Zn3MgO4 (space group P3m1) | PBEsol | formation energy from the elements -1.8 eV atom⁻¹
α-gallium(III) oxide | r2SCAN+rVV10 (remark: doubtful: it includes the strain energy of another functional's geometry) | formation energy from the elements -2.2 eV atom⁻¹ [experiment: Ga2O3 (C2/m): formation enthalpy -1083.3 kJ/mol, or -2.2455 eV/atom (298 K)]